r2SCAN+rVV10 predicts that InY3Te in P2_1/m has a mean imaginary part of the interband dielectric function from 800 to 2500 nm of 26.
r²SCAN predicts that Pt7HfGe2 in I4/mmm has a mean imaginary part of the interband dielectric function from 800 to 2500 nm of 23.
r²SCAN gives TlSc in P4/mmm a mean imaginary part of the interband dielectric function from 800 to 2500 nm of 25.
r²SCAN predicts that MnTi3 in Immm has a mean imaginary part of the interband dielectric function from 800 to 2500 nm of 32.
r²SCAN gives Rh4Ti in I4/m a mean imaginary part of the interband dielectric function from 800 to 2500 nm of 94.
r²SCAN gives Ag6Au2Zn in C2/m a mean imaginary part of the interband dielectric function from 800 to 2500 nm of 23.
r²SCAN predicts that Zr6SbN in R-3 has a mean imaginary part of the interband dielectric function from 800 to 2500 nm of 37.
r²SCAN gives CuRu4Hf5 in P4/mmm a mean imaginary part of the interband dielectric function from 800 to 2500 nm of 27.
r²SCAN predicts that Ga2Zn2MgLa in P-3m1 has a mean imaginary part of the interband dielectric function from 800 to 2500 nm of 27.
r2SCAN+rVV10 gives Bi4Mg6Ba in I4/mmm a mean imaginary part of the interband dielectric function from 800 to 2500 nm of 9.2.
r²SCAN gives In9Ni2Ca in P6/mmm a mean imaginary part of the interband dielectric function from 800 to 2500 nm of 63.
r²SCAN predicts that SnAu8Cu2 in C2/m has a mean imaginary part of the interband dielectric function from 800 to 2500 nm of 47.